First-principles data

M06-HF predicts that NaHSe in C2/m, monoclinic has a median optical transition energy E_med of 12.69 eV.

GGA-PBEsol gives C40 MoSi2 (ε_[11-20] = -1%, uniaxial) a median optical transition energy E_med of 3.022 eV, a strain-induced change in total energy of 1.720 meV/atom and a stress along the uniaxial loading direction (positive for tension) of -4.071 GPa.

G0W0+BSE predicts that hexagonal NiSrO3 (at 6 GPa) has a median optical transition energy E_med of 6.462 eV.

r²SCAN predicts that Ba2In2O5 (barium indium oxide) in C2/m, monoclinic has a median optical transition energy E_med of 8.282 eV.

r²SCAN gives MoO3 (molybdenum oxide) in P-42_1m, tetragonal a median optical transition energy E_med of 5.039 eV.

HSE06+BSE gives Mg2ZrTiO6 in R3 (+1% biaxial strain in the (11-20) plane) a median optical transition energy E_med of 7.780 eV.

r²SCAN gives TaSrNO2 in Pmc2_1, orthorhombic (ε_[010] = -1%, uniaxial) a median optical transition energy E_med of 6.454 eV, a strain-induced change in total energy of 1.136 meV/atom and a stress along the uniaxial loading direction (positive for tension) of -2.534 GPa.

r²SCAN gives LiSc2NbO6 (lithium scandium niobium oxide) in R3, rhombohedral a median optical transition energy E_med of 8.278 eV.

r²SCAN predicts that Tl6WO12 (thallium tungsten oxide) in R-3, rhombohedral (shear strain of +2.25% between the [11-20] and [0001] directions) has a median optical transition energy E_med of 4.626 eV, a strain-induced change in total energy of 1.059 meV/atom and a τ_shear of 1.099 GPa.

HSE06+BSE gives KNiO6I in P312 (+2.4% uniaxial strain along [0001]) a median optical transition energy E_med of 4.758 eV.

rMGGAC gives KNbO3 (potassium niobium oxide) in Pm-3m, cubic a median optical transition energy E_med of 5.712 eV.

SCAN gives PdK2F3Cl in Amm2, orthorhombic a median optical transition energy E_med of 9.834 eV.

rev-vdW-DF2 predicts that skippenite (Bi2Se2Te) in R-3m, rhombohedral (+3.6% strain along the [0001] axis, no transverse cell relaxation) has a median optical transition energy E_med of 2.084 eV, a strain-induced change in total energy of 4.060 meV/atom and a stress along the uniaxial loading direction (positive for tension) of 1.055 GPa.

mTASK predicts that Al3InAs3P in Amm2, orthorhombic (shear strain of +4.5% between the [100] and [001] directions) has a median optical transition energy E_med of 5.938 eV.

HSE06+BSE predicts that Na2LiPSe4 in I-4 has a median optical transition energy E_med of 5.601 eV.

GGA-PBEsol predicts that Sr2Ca2AsBiO in I4mm, tetragonal ((110) in-plane biaxial strain of +3%) has a median optical transition energy E_med of 3.296 eV, a strain-induced change in total energy of 14.77 meV/atom and an average in-plane stress (tensile positive) of 2.922 GPa.

GGA-PBEsol gives Cs4Li2PBi in Amm2, orthorhombic a median optical transition energy E_med of 2.735 eV.

r²SCAN gives CuSrSeF in P4/nmm, tetragonal ((001) in-plane biaxial strain of -0.75%) a median optical transition energy E_med of 6.140 eV, a strain-induced change in total energy of 0.790 meV/atom and an average in-plane stress (tensile positive) of -0.832 GPa.

r²SCAN+D3(BJ) predicts that BiSeCl in P2_1/m, monoclinic has a median optical transition energy E_med of 4.553 eV.

r²SCAN+rVV10 predicts that AgSbO2 in Pma2 has a median optical transition energy E_med of 5.262 eV.

GGA-PBEsol gives Zr2N2Te in Immm, orthorhombic (under biaxial strain of +3% in the (001) plane, other dimensions fixed) a median optical transition energy E_med of 3.399 eV, a strain-induced change in total energy of 30.21 meV/atom and an average in-plane stress (tensile positive) of 8.042 GPa.

GGA-PBEsol predicts that Bi2LaAlO6 (bismuth lanthanum aluminum oxide) in R3, rhombohedral has a median optical transition energy E_med of 5.762 eV.

HLE17 gives AgInTe2 (silver indium telluride) in Pca2_1, orthorhombic a median optical transition energy E_med of 2.856 eV.

rev-vdW-DF2 gives ZrHf3S7Se in P3m1, trigonal a median optical transition energy E_med of 3.403 eV and a direction-averaged hole mass mh (harmonic mean) of 0.312 mₑ.

r²SCAN gives In3Al2P3Sb2 in Imm2 (on the lattice of In3Al2As3Sb2) a median optical transition energy E_med of 3.885 eV.

GGA-PBEsol predicts that Cu2SrSiSe4 in I222, orthorhombic has a median optical transition energy E_med of 4.190 eV.

r²SCAN predicts that Rb2KNb3O9 (rubidium potassium niobium oxide) in P3m1, trigonal (at 3 GPa) has a median optical transition energy E_med of 6.449 eV.

HSE06+BSE gives SiCl3 in R-3 (at 1 GPa) a median optical transition energy E_med of 9.221 eV.

GGA-PBEsol gives Cs2PdCdBr6 (cesium palladium cadmium bromide) in I4/mmm, tetragonal a median optical transition energy E_med of 1.601 eV, an isotropic shear modulus μ (Hill approximation) of 8.83 GPa, an isotropic Young's modulus in the Voigt–Reuss–Hill (VRH) scheme of 22.81 GPa, a stiffness matrix element C11 of 34.27 GPa and a stiffness matrix element C12 of 18.87 GPa.

MVS gives CO2 in P4_2/mnm, tetragonal a median optical transition energy E_med of 10.39 eV.

r²SCAN predicts that K2MgSiTeSe3 in Cm, monoclinic (in the MgTl2SiTeSe3 lattice) has a median optical transition energy E_med of 6.184 eV.

r²SCAN gives InSnO3 (indium tin oxide) in P-31m, trigonal (under biaxial strain of -2.4% in the (0001) plane, other dimensions fixed) a median optical transition energy E_med of 7.265 eV, a strain-induced change in total energy of 16.75 meV/atom and an average in-plane stress (tensile positive) of -6.411 GPa.